At the PBE+D4 level, Bi2Sb2Se3Te3 [R3m] (-2% biaxial strain in the (0001) plane) (remark: doubtful: the gap is so narrow that the bands may be inverted) shows a hole mass (harmonic mean over directions) of 0.151 m_e.

At the DFT (PBEsol) level, calcite-type AlBO3 [R-3c] shows a hole mass (harmonic mean over directions) of 1.250 m_e.

At the DFT (PBE) level, Ba2TiSnO6 [P4/mmm, #123] (+1.5% strain applied along the [110] axis) (remark: doubtful) shows a hole mass (harmonic mean over directions) of 1.159 m_e.

At the PBE+D3(BJ) level, As2STe2 [R3m, #160] (remark: doubtful: the gap is so narrow that the bands may be inverted) shows a hole mass (harmonic mean over directions) of 0.043 m_e.